DFT results

amorphous mixed oxide of indium, gallium and zinc in the atomic proportions 1:2:1, O atom (neighbours Ga at 1.81 Å (which has 3 O), Ga at 1.84 Å (4 O); 2.44 Å from the defect) at interstitial H (charge 0; as H on metal; nearest metals Ga at 1.7 Å, Ga at 2.7 Å, In at 2.9 Å, Ga at 3.0 Å and Ga at 3.1 Å)
functional: LAK on r2SCAN geometries
remark: a learned potential made the glass; this form is never the stable one in HSE06
isotropic ¹⁷O hyperfine coupling: -25.0 MHz
principal ¹⁷O hyperfine value (smallest in size): 15.0 MHz
principal ¹⁷O hyperfine value (middle in size): 16.0 MHz
principal ¹⁷O hyperfine value (largest in size): -108 MHz

clean (010) face of orthorhombic NiSi (Pnma, shortest axis b), N atom (bonded to H and 2 C, and to Si of the surface) of intact adsorbed HNMe2, coverage 0.89 per nm²
functional: r2SCAN ΔSCF on r2SCAN+rVV10 geometries
remark: its lab check passed, but had no case like this; the thin slab distorts; the surface is metastable, as it has a lower form
core-level N 1s binding energy (from the Fermi level, calibrated to one measured line): 401.04 eV